LDA run on MgCdHg3O5 in P1 finished: formation energy = -0.97 eV per atom